When Tl5AgI4Br2 (No. 38) is calculated with r²SCAN+rVV10, the V/N is 41 Å³ per atom. When BaAuIn2Ga (No. 44) is calculated with r²SCAN, the V/N is 26 Å³ per atom. When Ra4SrH10 (No. 166) is calculated with r²SCAN, the V/N is 22 Å³ per atom. When Ti2Bi (No. 139) is calculated with r²SCAN, the V/N is 19 Å³ per atom.